DFT results

## rutile SnO₂, hydrogen interstitial defect neighboring a zinc substitutional on tin, charge 0, spin 1/2, about C1 symmetry, nucleus: Sn with 6 O at 2.01 to 2.15 Å, 2.15 Å from the atom with the most spin
HSE results
remark: the isotropic part lacks core polarization
principal ¹¹⁹Sn hyperfine coupling constant of smallest magnitude: 135 MHz
intermediate-magnitude principal component of the tin-119 hyperfine interaction: 138 MHz
largest-magnitude principal value of the ¹¹⁹Sn hyperfine tensor: 153 MHz